Relaxed structures from a DFT study of interstitial O near the interface of amorphous SiO2 on amorphous InGaZnO4

They can include metastable forms and reference structures, such as a clean host or a free molecule. Learned potentials proposed many of the starting structures, and made any amorphous part.

A periodic cell (Ga20In20O151Si35Zn20, charge +1, net moment 1 μB), relaxed in HSE06:
246
Lattice="11 0 0 0 11 0 0 0 26.3236" pbc="T T T"
O 6.857 4.542 0.037
Si 9.263 10.111 0.118
O 7.574 9.982 0.222
O 6.648 1.898 0.393
O 4.546 10.346 0.361
O 9.705 0.573 0.471
O 4.597 3.796 0.543
O 1.559 7.493 0.543
Zn 8.772 2.171 0.634
Zn 0.46 5.825 0.578
Ga 6.22 0.166 0.733
O 2.043 2.556 0.7
O 1.851 10.44 0.773
In 5.408 5.811 0.926
O 9.576 6.023 1.107
O 6.794 7.373 1.115
O 9.965 9.066 1.172
Zn 2.936 3.96 1.899
Ga 0.824 8.865 1.857
In 8.711 7.592 2.044
In 1.696 1.09 2.136
O 9.03 3.21 2.235
O 1.014 4.825 2.254
Zn 4.414 9.554 2.438
O 6.039 10.954 2.528
O 4.281 5.497 2.651
O 2.454 8.584 2.842
Ga 10.61 3.751 2.933
O 6 3.042 3.15
O 0.59 10.431 3.132
O 3.348 0.047 3.159
O 10.752 7.616 3.171
O 3.085 2.625 3.309
O 0.457 2.196 3.477
Zn 7.823 2.629 3.594
Zn 3.482 7.091 3.572
In 4.882 1.389 3.71
Ga 5.529 4.672 3.804
O 8.071 8.668 3.775
Zn 0.669 6.054 3.921
O 4.974 8.331 3.902
O 7.033 5.764 3.983
Zn 7.217 10.425 4.027
Ga 2.125 10.012 4.15
O 8.452 0.906 4.362
O 10.186 4.716 4.531
Zn 6.611 7.549 4.631
In 10.596 0.69 4.672
O 2.334 6.286 4.908
In 9.863 8.329 4.926
Ga 2.444 2.341 5.023
O 5.636 0.004 5.244
O 1.822 0.636 5.37
O 4.781 4.86 5.468
O 4.296 2.25 5.643
O 7.278 3.279 5.607
In 8.237 5.197 5.611
O 2.637 9.101 5.659
Zn 4.731 9.218 5.721
O 10.761 9.918 5.778
O 1.821 3.705 6.104
Zn 10.834 3.815 6.245
Ga 3.091 5.076 6.193
O 0.164 7.087 6.166
O 8.534 7.26 6.199
O 10.178 1.98 6.293
In 8.049 1.424 6.443
Ga 1.889 7.624 6.492
O 6.025 7.936 6.592
Ga 5.561 3.585 6.67
Ga 4.648 0.828 6.821
O 8.19 10.353 6.918
In 2.012 10.567 7.334
O 9.46 4.927 7.35
O 3.107 6.492 7.388
O 4.264 10.136 7.45
O 6.077 1.76 7.543
Ga 7.546 8.679 7.458
O 6.604 5.003 7.563
Zn 10.019 9.996 7.607
Ga 10.099 6.745 7.65
O 3.029 1.323 7.856
O 4.01 4.011 7.866
Zn 5.252 6.642 7.896
O 1.587 8.626 8.159
Zn 10.437 1.808 8.34
O 8.516 2.338 8.342
O 9.298 8.265 8.446
O 0.318 0.109 8.452
Ga 2.543 2.952 8.452
Ga 7.948 4.116 8.56
O 0.702 3.301 8.727
O 0.393 6.188 8.913
O 6.871 9.073 9.164
Ga 6.614 1.497 9.313
In 2.32 7.021 9.447
In 4.761 9.576 9.417
O 4.422 7.56 9.469
Ga 10.843 4.635 9.717
O 6.57 3.325 9.792
Zn 4.821 4.18 9.817
O 8.97 4.746 10.002
Zn 0.979 9.621 10.063
O 5.244 0.467 10.185
O 3.202 2.905 10.242
O 2.843 10.161 10.232
In 8.581 8.97 10.415
O 7.848 0.82 10.5
O 3.47 5.526 10.574
O 6.338 6.018 10.649
O 10.271 10.147 10.784
In 3.197 0.984 11.025
O 1.507 7.95 11.246
Ga 7.988 5.753 11.323
Ga 4.793 6.676 11.325
O 0.569 4.849 11.395
O 9.906 2.39 11.46
In 7.878 2.714 11.515
Zn 2.421 4.158 11.534
O 9.14 7.164 11.578
Zn 6.645 10.917 11.643
Ga 10.561 0.683 11.843
O 1.317 1.31 12.017
O 7.311 9.154 12.138
O 4.609 8.315 12.202
O 5.904 2.346 12.253
In 0.212 6.765 12.426
O 7.766 4.48 12.633
Zn 10.608 3.694 12.727
O 3.711 1.167 13.06
O 4.558 5.522 13.082
In 2.727 8.617 13.093
Zn 8.601 8.265 13.326
O 5.89 10.93 13.429
O 10.056 10.924 13.431
Si 5.269 1.454 13.48
O 2.469 3.976 13.474
O 2.168 6.63 13.536
Ga 5.793 9.029 13.539
O 8.028 1.657 13.61
O 10.286 5.369 13.73
O 10.463 8.313 13.706
In 6.059 4.186 13.877
O 1.49 9.992 13.928
In 1.952 1.825 14.009
Si 3.149 5.393 13.956
Si 10.906 9.806 14.213
O 10.918 2.517 14.254
O 7.029 7.926 14.444
O 5.399 2.432 14.73
O 4.246 9.042 14.684
O 8.328 1.661 14.861
Si 9.905 5.373 15.303
Si 9.79 2.434 15.378
O 6.47 5.441 15.367
O 3.51 5.481 15.519
O 8.852 6.548 15.632
Si 7.238 6.784 15.638
O 9.277 3.917 15.717
O 10.449 9.913 15.775
O 2.231 1.94 15.977
O 0.254 5.543 16.159
Si 4.266 9.66 16.203
O 5.607 10.563 16.305
O 2.939 10.493 16.537
O 10.093 1.416 16.559
O 8.111 10.697 16.852
Si 9.709 10.845 16.858
O 4.581 3.696 17.073
Si 3.745 5.058 17.066
O 6.786 7.414 17.051
Si 2.632 0.966 17.17
O 4.386 8.493 17.291
Si 6.659 0.146 17.386
O 6.477 1.754 17.504
O 2.268 4.941 17.736
Si 0.723 5.416 17.691
Si 5.439 7.464 17.943
O 3.949 1.392 18.017
Si 5.115 2.498 17.991
O 4.636 6.072 17.959
O 1.482 0.9 18.293
O 0.555 6.9 18.327
O 10.267 10.523 18.331
O 10.771 4.374 18.491
O 6.418 10.524 18.86
Si 0.165 0.601 19.141
O 10.245 1.914 19.35
O 5.907 7.998 19.409
O 5.41 3.09 19.47
O 2.566 8 19.659
Si 10.477 3.439 19.78
Si 1.096 7.331 19.773
Si 5.878 9.527 19.992
O 4.328 9.805 20.378
O 3.199 4.161 20.478
O 0.149 8.392 20.542
O 0.562 0.008 20.577
O 9.186 3.96 20.625
O 1.221 5.985 20.645
Si 4.755 3.843 20.715
O 0.763 3.434 20.755
Si 3.327 8.674 20.921
O 5.455 5.283 20.985
Si 1.803 4.58 21.145
Si 0.681 9.656 21.423
O 6.681 9.729 21.371
O 4.054 7.496 21.761
O 2.215 9.372 21.856
O 4.913 2.94 22.043
Si 8.82 3.933 22.196
Si 5.083 6.33 22.152
O 7.508 3.047 22.493
O 6.465 7.02 22.574
O 1.95 4.742 22.737
O 8.566 5.433 22.775
O 8.916 8.062 22.844
O 10.849 9.822 22.778
O 6.079 0.834 22.941
Si 6.75 10.371 22.862
Si 6.1 2.432 23.002
O 10.108 3.413 23.017
O 8.338 10.619 23.116
Si 7.93 6.846 23.18
O 4.43 5.491 23.405
Si 9.437 9.489 23.425
Si 2.962 5.027 23.937
O 6.094 9.45 24.006
O 5.778 2.931 24.512
Si 10.519 3.447 24.578
O 0.683 2.348 24.793
O 2.958 3.641 24.787
O 2.439 6.298 24.813
O 7.729 6.831 24.807
O 9.632 9.435 25.022
O 2.83 9.078 25.129
O 2.921 0.901 25.177
O 10.863 4.93 25.192
Si 2.178 2.357 25.413
O 9.104 3.184 25.365
In 6.379 8.332 25.631
In 8.716 5.247 25.783
Si 2.782 7.568 25.76
Si 3.024 10.468 25.966
Si 5.905 3.231 26.086
O 4.349 7.334 26.255

A periodic cell (Ga20In20O151Si35Zn20), relaxed in HSE06:
246
Lattice="11 0 0 0 11 0 0 0 26.3236" pbc="T T T"
O 6.834 4.577 0.013
O 4.707 10.347 0.048
Si 9.271 10.097 0.1
O 7.58 9.989 0.171
O 9.709 0.571 0.408
O 6.669 1.921 0.4
O 1.53 7.511 0.54
Zn 8.804 2.174 0.596
O 4.599 3.79 0.56
Zn 0.414 5.819 0.595
Ga 6.238 0.183 0.715
O 2.126 2.498 0.716
O 2.083 10.449 0.812
In 5.371 5.828 0.933
O 9.511 6.059 1.017
O 6.628 7.483 1.133
O 9.959 9.069 1.174
In 8.602 7.617 1.888
Ga 0.931 8.744 1.919
Zn 2.99 3.877 1.966
In 1.907 1.013 2.2
O 9.053 3.233 2.185
O 1.052 4.739 2.179
O 6.059 10.791 2.478
O 4.328 5.417 2.69
Zn 4.628 9.389 2.721
O 2.735 8.475 2.837
Ga 10.696 3.61 2.859
O 10.988 7.497 3.087
O 0.754 10.26 3.13
O 6.008 2.843 3.182
O 0.447 2.01 3.311
O 3.521 10.946 3.329
O 3.133 2.536 3.425
Zn 7.873 2.504 3.491
O 8.176 8.557 3.672
Ga 5.572 4.514 3.791
Zn 3.676 7.007 3.757
Zn 7.428 10.309 3.848
O 7.037 5.615 3.927
Zn 0.819 5.911 3.893
In 5.053 1.202 4
O 8.577 0.84 4.239
Ga 2.257 9.86 4.156
O 5.163 8.217 4.259
O 10.378 4.528 4.493
In 10.658 0.614 4.648
In 9.975 8.166 4.778
O 2.437 6.131 4.932
Zn 6.861 7.395 4.863
Ga 2.58 2.199 5.162
O 6.183 10.895 5.26
O 1.766 0.553 5.385
In 8.438 4.948 5.378
O 4.793 4.578 5.457
O 7.336 3.165 5.575
O 2.66 9.01 5.698
O 10.586 9.836 5.718
O 8.623 6.955 5.834
O 4.281 1.88 5.886
Zn 5.093 9.311 5.957
O 0.221 7.011 6.097
O 1.894 3.556 6.239
O 10.143 1.858 6.299
Zn 10.903 3.652 6.313
Ga 3.175 4.966 6.276
In 7.965 1.25 6.351
Ga 1.926 7.521 6.504
Ga 5.679 3.519 6.731
O 6.271 7.943 6.95
In 2.035 10.475 7.242
O 9.488 4.779 7.281
O 3.043 6.375 7.427
O 8.213 10.501 7.433
Ga 10.063 6.614 7.508
O 4.292 10.142 7.542
Ga 4.546 0.965 7.62
O 6.168 1.838 7.585
Zn 10.081 9.822 7.593
O 6.634 4.894 7.674
O 4.027 3.881 7.891
Ga 7.581 8.832 7.871
O 2.787 1.246 8.15
O 1.637 8.606 8.166
Zn 10.407 1.645 8.325
O 9.27 8.116 8.258
O 8.525 2.211 8.429
Zn 5.758 6.604 8.377
O 0.357 10.97 8.443
Ga 2.444 2.997 8.464
Ga 8.011 4.013 8.599
O 0.613 3.23 8.735
O 0.417 6.137 8.773
Ga 6.855 1.468 9.383
In 2.362 6.938 9.374
O 4.424 7.608 9.492
O 5.086 0.697 9.647
Ga 10.838 4.653 9.647
O 6.906 9.096 9.58
In 4.817 9.599 9.652
Zn 4.883 4.059 9.814
O 6.675 3.283 9.923
O 9.008 4.851 9.928
Zn 0.978 9.611 9.966
O 3.19 2.981 10.245
O 6.377 6.101 10.425
O 3.567 5.528 10.562
O 2.944 10.09 10.68
O 7.72 0.692 10.804
In 8.406 9.668 10.877
O 10.372 10.319 10.856
In 3.239 1.082 11.007
O 1.456 7.948 11.039
Ga 8.003 5.796 11.228
O 0.6 4.921 11.31
Ga 4.867 6.694 11.303
O 9.837 2.458 11.439
Zn 2.439 4.247 11.515
O 9.052 7.22 11.684
Ga 10.686 0.865 11.847
In 7.811 2.607 11.806
O 1.371 1.602 11.964
O 4.86 8.443 12.056
In 0.2 6.846 12.302
O 5.809 2.456 12.359
Zn 10.635 3.787 12.615
O 7.673 4.583 12.579
In 2.826 8.822 12.616
O 7.663 9.449 12.796
O 3.707 1.111 13.07
O 4.644 5.685 13.079
O 2.264 6.82 13.317
O 10.09 0.003 13.441
O 2.541 4.147 13.453
Ga 5.824 9.185 13.543
O 1.545 10.122 13.489
Si 5.218 1.505 13.559
O 10.317 5.442 13.645
Zn 8.616 7.893 13.557
O 10.532 8.354 13.608
O 6.035 0.1 13.691
Zn 8.046 0.121 13.739
In 6.038 4.202 13.896
Si 3.186 5.607 13.881
O 8.319 2.014 13.983
In 2.003 2.051 13.972
Si 0.074 9.816 14.002
O 10.938 2.634 14.15
O 6.735 7.797 14.439
O 4.138 9.216 14.509
O 5.207 2.526 14.784
Si 9.546 2.465 14.963
Si 9.796 5.387 15.17
O 8.689 6.578 15.366
O 9.152 3.945 15.52
O 6.364 5.322 15.52
O 3.406 5.7 15.479
Si 7.052 6.729 15.629
O 0.07 9.885 15.667
O 9.629 9.718 15.828
O 2.119 1.978 15.941
O 0.036 5.673 16.144
Si 4.046 9.713 16.06
O 9.762 1.421 16.182
O 5.256 10.748 16.303
O 2.7 10.475 16.505
O 7.705 10.934 16.687
Si 9.29 0.013 16.8
Si 3.557 5.21 17.018
Si 2.422 0.967 17.12
O 4.258 3.782 17.058
O 6.719 7.387 17.068
O 4.298 8.496 17.078
Si 6.303 0.33 17.356
O 6.186 1.926 17.48
O 2.077 5.109 17.677
Si 0.53 5.558 17.658
Si 5.315 7.531 17.867
O 3.692 1.438 18.033
Si 4.806 2.607 17.98
O 4.486 6.155 17.952
O 1.205 0.918 18.176
O 0.403 7.031 18.322
O 9.873 10.757 18.264
O 10.584 4.541 18.494
O 6.222 10.672 18.826
Si 10.901 0.727 19.062
O 10.055 2.085 19.283
O 5.737 8.132 19.32
O 5.173 3.167 19.451
O 2.459 8.073 19.652
Si 10.311 3.59 19.767
Si 0.981 7.417 19.762
Si 5.738 9.638 19.947
O 4.203 9.915 20.379
O 0.304 0.097 20.483
O 3.043 4.213 20.527
O 0.021 8.482 20.502
O 0.611 3.532 20.716
Si 4.607 3.924 20.727
O 9.063 4.114 20.676
O 1.103 6.081 20.655
O 5.284 5.382 20.928
Si 3.204 8.778 20.909
Si 1.648 4.659 21.163
O 6.605 9.808 21.29
Si 0.525 9.77 21.355
O 3.951 7.622 21.768
O 2.069 9.525 21.779
O 4.859 3.031 22.048
Si 4.956 6.415 22.122
Si 8.746 3.986 22.256
O 7.454 3.062 22.504
O 6.384 7.018 22.518
O 10.718 9.905 22.721
O 1.792 4.779 22.758
O 8.827 8.075 22.838
Si 6.652 10.398 22.81
O 5.987 0.868 22.895
Si 6.031 2.465 22.998
O 10.07 3.445 23.007
O 8.466 5.441 22.959
O 8.231 10.63 23.128
Si 7.805 6.901 23.229
O 4.293 5.553 23.349
Si 9.345 9.509 23.417
Si 2.848 5.066 23.928
O 5.994 9.412 23.881
O 5.735 2.935 24.521
Si 10.499 3.47 24.572
O 0.664 2.383 24.826
O 2.908 3.686 24.783
O 2.328 6.342 24.789
O 7.575 6.932 24.843
O 9.632 9.427 24.994
O 2.908 0.921 25.098
O 2.8 9.092 25.083
O 10.83 4.957 25.174
O 9.071 3.207 25.332
Si 2.177 2.365 25.423
In 6.165 8.466 25.642
In 8.664 5.29 25.675
Si 2.728 7.594 25.734
Si 3.113 10.491 25.888
Si 5.904 3.243 26.095
O 4.284 7.307 26.202

A periodic cell (Ga20In20O151Si35Zn20, charge -1, net moment 1 μB), relaxed in HSE06:
246
Lattice="11 0 0 0 11 0 0 0 26.3236" pbc="T T T"
O 6.843 4.531 0.056
O 7.586 9.945 0.141
Si 9.28 10.071 0.064
O 4.66 10.313 0.122
O 9.697 0.546 0.392
O 6.657 1.875 0.38
O 1.561 7.461 0.542
Zn 8.787 2.141 0.605
O 4.597 3.76 0.572
Zn 0.439 5.794 0.592
Ga 6.232 0.132 0.7
O 2.117 2.459 0.728
O 2.018 10.393 0.814
In 5.384 5.791 0.958
O 9.544 6.023 1.057
O 6.691 7.415 1.098
O 9.986 9.043 1.126
In 8.655 7.605 1.906
Ga 0.953 8.757 1.892
Zn 2.983 3.858 1.973
In 1.878 0.992 2.21
O 9.039 3.224 2.176
O 1.057 4.725 2.183
O 6.067 10.789 2.473
O 4.315 5.41 2.695
Zn 4.619 9.403 2.71
O 2.723 8.48 2.837
Ga 10.68 3.617 2.86
O 10.976 7.514 3.078
O 0.74 10.262 3.138
O 5.995 2.85 3.18
O 0.419 2.01 3.302
O 3.503 10.948 3.309
O 3.116 2.533 3.431
Zn 7.86 2.523 3.504
O 8.185 8.592 3.647
Ga 5.569 4.52 3.803
Zn 3.667 7.011 3.757
O 7.028 5.63 3.903
Zn 0.808 5.925 3.886
Zn 7.416 10.332 3.869
In 5.032 1.209 3.995
O 5.152 8.222 4.238
Ga 2.245 9.864 4.162
O 8.564 0.864 4.266
O 10.364 4.551 4.48
In 10.651 0.634 4.669
Zn 6.851 7.424 4.84
In 9.973 8.195 4.78
O 2.421 6.15 4.931
Ga 2.574 2.221 5.175
O 6.137 10.892 5.247
O 1.767 0.569 5.378
In 8.429 4.991 5.379
O 4.784 4.611 5.461
O 7.328 3.208 5.563
O 2.668 9.022 5.701
O 10.611 9.85 5.722
O 8.592 7 5.797
O 4.276 1.906 5.88
Zn 5.062 9.323 5.961
O 0.204 7.033 6.105
O 1.884 3.589 6.233
O 10.15 1.904 6.299
Zn 10.898 3.7 6.33
Ga 3.165 4.999 6.285
In 7.983 1.319 6.376
Ga 1.905 7.552 6.524
Ga 5.672 3.57 6.748
O 6.255 7.98 6.943
In 2.037 10.507 7.248
O 9.483 4.832 7.269
O 3.009 6.4 7.441
O 8.229 10.531 7.379
Ga 10.072 6.645 7.542
O 4.271 10.18 7.549
Ga 4.535 1.001 7.621
O 6.16 1.879 7.574
Zn 10.089 9.852 7.603
O 6.639 4.955 7.656
Ga 7.566 8.884 7.848
O 4.021 3.92 7.886
O 2.774 1.301 8.126
O 9.252 8.151 8.238
O 1.613 8.642 8.171
Zn 10.401 1.694 8.345
O 0.359 0.025 8.412
O 8.519 2.28 8.412
Zn 5.771 6.66 8.406
Ga 2.429 3.044 8.466
Ga 8.001 4.079 8.611
O 0.598 3.29 8.733
O 0.417 6.172 8.796
Ga 6.815 1.55 9.385
In 2.349 6.99 9.405
O 4.409 7.656 9.482
O 6.892 9.181 9.547
O 5.058 0.756 9.636
Ga 10.831 4.696 9.693
In 4.799 9.645 9.68
Zn 4.857 4.104 9.839
O 6.653 3.361 9.901
O 8.999 4.943 9.914
Zn 0.976 9.662 9.993
O 3.164 3.036 10.24
O 6.393 6.202 10.442
O 3.569 5.572 10.569
O 2.921 10.152 10.68
O 7.711 0.776 10.764
O 10.347 10.412 10.763
In 8.389 9.768 10.856
In 3.221 1.14 11.014
O 1.45 8.007 11.075
O 0.594 4.987 11.342
Ga 8.018 5.874 11.255
Ga 4.86 6.744 11.323
O 9.838 2.548 11.393
Zn 2.424 4.296 11.53
O 9.093 7.273 11.721
Ga 10.66 0.933 11.814
In 7.808 2.635 11.836
O 1.353 1.655 11.947
O 4.814 8.501 12.041
O 5.77 2.528 12.31
In 0.194 6.929 12.378
Zn 10.612 3.846 12.642
O 7.668 4.63 12.566
In 2.806 8.905 12.694
O 7.615 9.48 12.714
O 3.687 1.176 13.064
O 4.64 5.732 13.076
O 10.06 0.04 13.336
O 2.268 6.882 13.353
Si 5.213 1.565 13.518
O 2.529 4.199 13.456
Ga 5.855 9.223 13.499
O 6.018 0.159 13.617
Zn 8.633 8.028 13.586
O 1.523 10.2 13.569
O 10.306 5.496 13.677
O 10.547 8.435 13.727
Zn 8.024 0.116 13.871
O 8.284 2.063 13.919
In 6.052 4.256 13.902
Si 3.186 5.649 13.889
In 1.958 2.067 13.973
O 10.898 2.655 14.147
Si 0.029 9.945 14.112
O 6.758 7.781 14.367
O 4.229 9.28 14.519
O 5.235 2.565 14.76
Si 9.489 2.477 14.954
Si 9.78 5.405 15.201
O 8.551 9.972 15.431
O 9.098 3.971 15.492
O 6.381 5.37 15.524
O 3.432 5.728 15.482
O 8.712 6.618 15.454
Si 7.067 6.781 15.62
O 10.866 10.224 15.684
O 2.189 2.155 15.931
O 9.613 1.425 16.145
Si 4.205 9.818 16.062
O 0.05 5.586 16.165
O 5.552 10.676 16.335
O 2.891 10.673 16.401
Si 9.525 10.821 16.559
O 4.442 3.869 17.05
Si 3.614 5.228 17.012
O 6.678 7.469 17.031
Si 2.54 1.115 17.077
O 4.26 8.59 17.102
O 7.979 10.872 17.296
Si 6.478 0.327 17.493
O 6.33 1.939 17.457
O 2.137 5.033 17.661
Si 0.572 5.423 17.663
Si 4.971 2.661 17.943
Si 5.291 7.611 17.855
O 3.816 1.547 17.985
O 4.463 6.237 17.956
O 10.227 10.541 18.031
O 1.361 1.038 18.161
O 0.393 6.877 18.361
O 10.682 4.343 18.481
Si 0.041 0.575 18.923
O 6.019 10.818 18.966
O 10.117 1.871 19.271
O 5.721 8.199 19.312
O 5.3 3.202 19.438
Si 10.382 3.376 19.74
O 2.415 7.959 19.721
Si 0.942 7.28 19.805
Si 5.638 9.674 20.002
O 0.483 10.911 20.33
O 3.084 4.157 20.492
O 4.101 9.847 20.482
O 9.116 3.918 20.625
O 10.965 8.327 20.55
O 0.666 3.366 20.727
Si 4.654 3.9 20.705
O 1.07 5.937 20.687
O 5.309 5.361 20.954
Si 3.142 8.67 20.985
Si 1.675 4.527 21.155
Si 0.496 9.662 21.315
O 6.519 9.792 21.348
O 3.927 7.535 21.832
O 1.984 9.343 21.883
O 4.881 3.001 22.03
Si 8.77 3.916 22.198
Si 4.967 6.361 22.165
O 7.473 3.01 22.512
O 6.375 7.005 22.571
O 10.607 9.978 22.602
O 1.851 4.66 22.752
O 8.485 5.42 22.774
O 8.817 8.062 22.818
Si 6.576 10.373 22.862
O 5.934 0.852 22.964
Si 6.035 2.449 23.006
O 10.077 3.421 23.012
Si 7.841 6.841 23.18
O 8.149 10.597 23.192
O 4.332 5.475 23.39
Si 9.309 9.508 23.385
Si 2.874 4.992 23.935
O 5.905 9.396 23.938
O 5.742 2.956 24.52
Si 10.495 3.443 24.575
O 0.655 2.351 24.837
O 2.917 3.625 24.811
O 2.344 6.282 24.779
O 7.649 6.838 24.805
O 9.665 9.423 24.951
O 2.882 0.863 25.121
O 2.804 9.04 25.095
O 10.829 4.928 25.181
O 9.07 3.179 25.339
Si 2.165 2.315 25.437
In 6.22 8.373 25.621
In 8.676 5.243 25.739
Si 2.75 7.535 25.727
Si 3.088 10.435 25.913
Si 5.899 3.213 26.103
O 4.309 7.251 26.192

A periodic cell (Ga20In20O151Si35Zn20, charge -2), relaxed in HSE06:
246
Lattice="11 0 0 0 11 0 0 0 26.3236" pbc="T T T"
Si 9.276 10.062 0.041
O 6.839 4.523 0.063
O 7.582 9.934 0.12
O 4.656 10.316 0.107
O 9.684 0.54 0.364
O 6.648 1.865 0.36
O 1.567 7.45 0.548
Zn 8.78 2.134 0.607
O 4.589 3.753 0.568
Zn 0.44 5.786 0.599
Ga 6.229 0.121 0.693
O 2.113 2.445 0.729
O 2.02 10.383 0.816
In 5.385 5.785 0.969
O 9.546 6.018 1.059
O 6.7 7.403 1.081
O 9.989 9.038 1.101
In 8.665 7.607 1.904
Ga 0.972 8.748 1.903
Zn 2.979 3.85 1.982
In 1.891 0.982 2.22
O 9.038 3.213 2.176
O 1.058 4.714 2.179
O 6.078 10.772 2.463
O 4.315 5.394 2.698
Zn 4.638 9.392 2.741
O 2.735 8.471 2.845
Ga 10.681 3.604 2.861
O 10.981 7.511 3.077
O 0.756 10.253 3.14
O 5.996 2.829 3.175
O 0.413 1.991 3.287
O 3.515 10.938 3.312
O 3.116 2.522 3.44
Zn 7.867 2.522 3.524
O 8.197 8.6 3.63
Ga 5.575 4.5 3.805
Zn 3.669 6.996 3.769
O 7.035 5.607 3.881
Zn 0.805 5.918 3.901
Zn 7.429 10.332 3.875
In 5.043 1.194 4.011
O 5.161 8.194 4.248
Ga 2.255 9.861 4.178
O 8.574 0.858 4.277
O 10.371 4.544 4.473
In 10.665 0.628 4.679
Zn 6.86 7.411 4.823
In 9.973 8.187 4.791
O 2.427 6.128 4.93
Ga 2.601 2.212 5.197
O 6.129 10.857 5.236
O 1.791 0.559 5.387
In 8.431 4.986 5.387
O 7.345 3.193 5.549
O 4.801 4.594 5.464
O 2.691 9.006 5.707
O 10.636 9.839 5.716
O 8.575 6.995 5.754
O 4.301 1.894 5.899
Zn 5.08 9.299 5.994
O 0.211 7.016 6.107
O 1.904 3.583 6.239
O 10.174 1.912 6.29
Zn 10.921 3.71 6.339
Ga 3.187 4.996 6.296
In 8.016 1.326 6.397
Ga 1.907 7.548 6.54
Ga 5.685 3.556 6.767
O 6.279 7.977 6.971
O 9.507 4.832 7.252
In 2.094 10.5 7.268
O 3.02 6.399 7.443
O 8.256 10.517 7.35
O 6.202 1.868 7.589
O 6.672 4.942 7.644
Ga 10.119 6.622 7.581
Zn 10.12 9.849 7.612
O 4.29 10.173 7.571
Ga 4.583 0.987 7.666
O 4.045 3.923 7.889
Ga 7.59 8.888 7.876
O 2.819 1.306 8.165
O 9.282 8.139 8.201
O 1.614 8.631 8.17
Zn 10.442 1.696 8.336
O 0.402 0.036 8.381
O 8.561 2.267 8.417
Zn 5.806 6.665 8.436
Ga 2.455 3.056 8.481
Ga 8.018 4.065 8.624
O 0.622 3.289 8.732
O 0.459 6.134 8.806
Ga 6.892 1.496 9.434
In 2.369 6.984 9.426
O 4.416 7.668 9.483
O 5.113 0.74 9.648
O 6.942 9.181 9.579
Ga 10.848 4.669 9.738
In 4.859 9.634 9.764
O 6.687 3.335 9.886
Zn 4.895 4.089 9.88
O 9.018 4.964 9.892
Zn 0.998 9.66 9.992
O 3.177 3.062 10.251
O 6.414 6.232 10.428
O 3.615 5.572 10.567
O 2.938 10.154 10.681
O 10.34 10.39 10.676
O 7.801 0.74 10.819
In 3.207 1.151 10.967
In 8.471 9.544 10.979
O 1.466 8.029 11.079
Ga 8.066 5.956 11.237
Ga 4.881 6.763 11.335
O 9.874 2.634 11.354
O 0.636 5.022 11.353
O 9.177 7.389 11.457
Zn 2.482 4.32 11.587
Ga 10.582 0.945 11.681
In 7.839 2.679 11.83
O 1.312 1.592 11.87
O 4.836 8.539 12.026
O 5.766 2.572 12.262
In 0.131 7.005 12.352
O 7.654 4.7 12.522
Zn 10.775 3.844 12.684
In 2.815 8.961 12.711
O 7.631 9.371 12.813
O 3.69 1.18 13.001
O 4.647 5.819 13.088
O 10.05 0.072 13.235
O 2.273 6.999 13.384
O 6.021 0.179 13.531
Si 5.211 1.585 13.464
O 2.512 4.316 13.475
Ga 5.867 9.229 13.522
O 10.285 5.543 13.636
O 1.53 10.339 13.581
O 10.6 8.506 13.748
In 6.024 4.278 13.849
Zn 7.998 0.149 13.897
O 8.282 2.099 13.871
Si 3.172 5.737 13.897
In 1.811 1.59 13.956
Si 0.004 10.045 14.113
O 10.911 2.626 14.16
Zn 8.674 8.402 14.244
O 4.21 9.361 14.498
O 6.634 7.84 14.571
O 5.263 2.566 14.717
Si 9.471 2.492 14.93
Si 9.76 5.434 15.157
O 9.091 4 15.437
O 8.565 9.989 15.354
O 6.39 5.309 15.517
O 3.439 5.822 15.497
O 8.68 6.642 15.451
Si 7.015 6.736 15.682
O 10.939 10.438 15.652
O 2.241 2.036 15.834
O 9.517 1.463 16.135
O 0.012 5.612 16.148
Si 4.26 9.817 16.071
O 5.596 10.691 16.328
O 2.929 10.602 16.504
Si 9.438 10.827 16.515
O 4.408 3.888 17.012
Si 3.582 5.248 17.001
O 4.367 8.537 17.038
Si 2.532 1.081 17.067
O 6.719 7.286 17.179
Si 6.503 0.353 17.515
O 6.286 1.962 17.452
O 8.013 10.981 17.458
O 2.097 5.013 17.627
Si 0.536 5.403 17.639
Si 4.932 2.683 17.916
Si 5.299 7.557 17.9
O 3.764 1.589 17.994
O 4.394 6.228 18.013
O 10.243 10.48 17.957
O 1.324 1.062 18.121
O 0.356 6.845 18.366
O 10.659 4.307 18.454
Si 0.013 0.531 18.856
O 5.922 10.831 18.956
O 10.096 1.826 19.255
O 5.265 3.241 19.41
O 5.672 8.2 19.35
Si 10.367 3.33 19.709
O 2.372 7.936 19.732
Si 0.899 7.254 19.808
Si 5.579 9.692 20
O 0.482 10.868 20.265
O 3.059 4.172 20.507
O 10.915 8.299 20.548
O 4.044 9.845 20.502
O 9.105 3.879 20.605
O 0.648 3.341 20.708
Si 4.632 3.916 20.69
O 1.022 5.919 20.703
O 5.29 5.375 20.951
Si 3.094 8.658 20.993
Si 1.639 4.51 21.157
Si 0.453 9.649 21.28
O 6.467 9.816 21.347
O 3.886 7.532 21.849
O 1.925 9.318 21.888
O 4.878 3.008 22.009
Si 8.758 3.906 22.175
Si 4.936 6.363 22.166
O 7.466 2.998 22.509
O 10.546 10.004 22.548
O 6.341 7.005 22.59
O 8.461 5.421 22.717
O 1.813 4.637 22.758
O 8.783 8.065 22.8
Si 6.533 10.378 22.863
O 5.899 0.859 22.984
Si 6.019 2.456 22.999
O 10.062 3.43 23.008
Si 7.823 6.831 23.16
O 8.106 10.595 23.2
O 4.302 5.461 23.38
Si 9.276 9.513 23.361
Si 2.848 4.98 23.931
O 5.868 9.393 23.938
O 5.732 2.978 24.51
Si 10.482 3.443 24.57
O 0.64 2.349 24.837
O 2.901 3.616 24.811
O 2.329 6.274 24.777
O 7.652 6.819 24.788
O 9.661 9.423 24.922
O 2.862 0.852 25.114
O 2.798 9.029 25.095
O 10.82 4.926 25.18
O 9.06 3.177 25.338
Si 2.151 2.306 25.439
In 6.218 8.36 25.608
In 8.67 5.239 25.749
Si 2.748 7.523 25.726
Si 3.083 10.428 25.91
Si 5.891 3.21 26.098
O 4.309 7.235 26.182
